DFT results

Compound, Symmetry, Functional, Remark, Result
tetragonal Ti2Nb2IrCu, No. 123, PET-MAD-S 1.6 (machine-learned potential), doubtful: the cell is unstable against strain in DFT, shear modulus (Hill average) 49.36 GPa; Young's modulus (Hill average) 133.9 GPa; elastic constant C11 207.8 GPa; elastic constant C12 171.1 GPa; elastic constant C13 131.5 GPa; elastic constant C33 159.8 GPa
cubic Ir7Sn, No. 225, r2SCAN, -, shear modulus (Hill average) 179.9 GPa; Young's modulus (Hill average) 456.7 GPa; elastic constant C11 523.1 GPa; elastic constant C12 233.4 GPa; Poisson's ratio (Hill average) 0.269; longitudinal speed of sound in a polycrystal 5.263 km/s
orthorhombic Rb6O2ClBr, No. 65, r2SCAN, -, shear modulus (Hill average) 8.73 GPa; Young's modulus (Hill average) 22.71 GPa; Poisson's ratio (Hill average) 0.300; longitudinal speed of sound in a polycrystal 2.987 km/s; transverse speed of sound in a polycrystal 1.596 km/s
rhombohedral MgGe2, No. 166, PET-OMat-S (machine-learned potential), -, shear modulus (Hill average) 27.81 GPa; Young's modulus (Hill average) 69.83 GPa; elastic constant C11 89.29 GPa; elastic constant C12 21.17 GPa; elastic constant C13 31.83 GPa; elastic constant C33 80.48 GPa